Simulation summary

| Formula | Space group | System | Functional | Result |
|---|---|---|---|---|
| half-Heusler TiPtSn | F-43m | -1.5% biaxial strain in the (001) plane | DFT-r2SCAN | E(ε) − E(0) 6.386 meV per atom; half-trace of the in-plane stress tensor (compression negative) -3.205 GPa |
| orthorhombic W5Mo | Cmmm, No. 65 | -3% axial strain along [100] at fixed cross-section | EAM (force field) | E(ε) − E(0) 23.47 meV per atom; uniaxial tensile stress (negative in compression) -15.91 GPa |